Computed values

[DFT-PBEsol] In4MnMgSe8 (R3m), S-for-Se substitution (next to 3 In and 1 Mg), sublattice concentration 1/16 (remark: not the ground state): density of states within about 0.4 eV of the Fermi level = 0.161 states/eV per atom, spin polarisation near the Fermi level = 49.78 %, net spin moment of the cell = 9.702 μB, largest spin moment on one atom = 4.214 μB
[PBEsol+DMFT] In2NiPd (Fm-3m): largest lasting moment of a d shell in the paramagnet = 0.063 μB, largest instantaneous moment of a d shell = 0.930 μB, mass enhancement of the quasiparticles = 1.192
[DFT-PBEsol] Zn2AuBaGe (I4mm), neutral Zn vacancy, 25-atom supercell, referenced to the pure elements: formation energy = 0.86 eV
[PBEsol+D3(BJ)] InCdCsP2 (C2/m), S-for-P substitution (3-fold site), sublattice concentration 1/12 (remark: doubtful: it includes the strain energy of another functional's geometry): substitution energy = -1.04 eV
[DFT-r2SCAN] SnBePAs (I212121), Ga-for-Sn substitution, sublattice concentration 1/8: lattice constant a = 5.474 Å, lattice constant b = 5.465 Å, lattice constant c = 11.07 Å, mean distance from the doped site to its 4 nearest neighbours = 2.429 Å, change in volume per atom = -1.608 %
[DFT-PBEsol] ordered Hf0.25Zr0.75 (Pmm2), neutral Zr-on-Hf antisite, in the hafnium-rich limit, using a cell of 32 atoms: formation energy = -0.01 eV
[r2SCAN+SOC] InSn (P-6m2), Cd substituting for In, 1 in 18 (remark: doubtful): density of states within about 0.4 eV of the Fermi level = 0.463 states/eV per atom
[DFT-HSE06] Bi2ZnPd9 (P4/mmm): density of states within about 0.4 eV of the Fermi level = 0.317 states/eV per atom
[DFT-PBEsol] Heusler GaMnCo2 (Fm-3m), Re-for-Ga substitution, doped with 25% rhenium: density of states within about 0.4 eV of the Fermi level = 0.547 states/eV per atom, spin polarisation near the Fermi level = 47.73 %, net spin moment of the cell = 19.94 μB, largest spin moment on one atom = 3.128 μB
[DFT-HSE06] nickel monoboride (I41/amd) (remark: doubtful: it includes the strain energy of another functional's geometry): formation energy = -0.20 eV/atom [experimental value: NiB (orthorhombic, Cmcm): formation enthalpy = -46.4 kJ/mol (298 K)]
[DFT-PBEsol] MgZr2Mo (P4/mmm), neutral H interstitial, 32-atom cell: density of states within about 0.4 eV of the Fermi level = 0.875 states/eV per atom
[DFT-HSE06] ordered TiTa2.5Nb0.5 (I4/mmm), neutral Nb-on-Ti antisite, periodic cell with 32 atoms: density of states within about 0.4 eV of the Fermi level = 1.187 states/eV per atom
[DFT-HSE06] SrAuAs (I41md), (110) surface, 6.2 Å film: ionization potential = 3.93 eV
[MACE-MPA-0 (machine-learned potential)] VNiGa (P-6m2): lowest optical phonon at the zone centre (negative if imaginary) = 36.14 cm⁻¹
[DFT (LDA)] AlGaTe3 (Cc), (010) slab, 6.3 Å thick layer: calculated band gap = 0.57 eV
[DFT-HSE06] PdEuP (P63/mmc), (11-20) slab, 6.2 Å thick layer (remark: doubtful: it includes the strain energy of another functional's geometry): surface energy = 1.19 J/m2